DFT results

[HSE] Cr₂NiB₂ [P4/mbm]: calculated band gap = 0.0 eV
[r²SCAN] Ca₇Si₃N₂ [P2/m]: bulk modulus = 53 GPa
[r2SCAN + spin-orbit coupling] TlAlO2 [Fd-3m]: r2SCAN gap with the coupling = 2.01 eV
[r²SCAN] pyrochlore Tl₂Ge₂O₇: volume = 11 Å³ per atom
[r2SCAN+U] cubic Cu₃B₇O₁₃Br: electrons per atom (filled shells, Cu 3d) = 9.2, band centre from the valence band top (filled shells, Cu 3d) = -3.95 eV, electrons per atom (filled shells, B 2p) = 1.0, band centre from the valence band top (filled shells, B 2p) = -6.52 eV, electrons per atom (filled shells, O 2p) = 4.9, band centre from the valence band top (filled shells, O 2p) = -4.40 eV
[r²SCAN] Sc2NbPd9 [P4/mmm]: quadrupole coupling size (Nb) = 9.85 MHz, highest NQR line (Nb) = 1.64 MHz
[r²SCAN] LaZr₃F₁₅ [R3m]: r2SCAN gap without the coupling = 6.70 eV
[r²SCAN] La2Rh5Ge4 [Fmmm]: resistivity times mean free path along worst axis = 31.6 ×10⁻¹⁶ Ω m²
[r2SCAN+rVV10] Ba₂CaSnTe₄ [P2/m]: hole mass (at 4° from the normal to the ab plane) = 0.65 m_e, hole mass (along b) = 0.98 m_e, hole mass (at 4° from a) = 1.7 m_e
[r²SCAN] Tm₆WO₁₂ [R3̄] (remark: 4f levels left out): energy above hull = 0.0 meV/atom, density = 9.48 g/cm³, formation energy with spin-orbit coupling = -3.714 eV/atom
[r2SCAN+rVV10] Tl2TcBrCl6 [P1]: hole mass (at 25° from [011]) = 3.1 m_e, hole mass (at 9° from [01−1]) = 4.6 m_e, hole mass (at 17° from the normal to the bc plane) = 8.1 m_e
[r²SCAN] Sc4Ru2Cu [R-3m]: elastic constant (C11) = 150 GPa, elastic constant (C12) = 83.6 GPa, elastic constant (C13) = 91.8 GPa, elastic constant (C33) = 136 GPa, elastic constant (C44) = 43.4 GPa, elastic constant (C14) = 12.7 GPa
[r2SCAN+rVV10] La₃YSb₄ [Cmmm]: volume = 34 Å³ per atom
[r²SCAN] Ba₅Re₃O₁₅Cl [P6₃cm]: electron mass (in the ab plane) = 35 m_e, electron mass (along c) = 29 m_e
[r²SCAN] ZrIrGe [P6̄2m]: volume = 17 Å³ per atom
[r2SCAN+U] Tl₂SrUBr₈ [P1̄]: sizes of spin moments (with spin-orbit coupling, U) = 1.85 μB, net spin moment (with spin-orbit coupling) = 1.90 μB per formula unit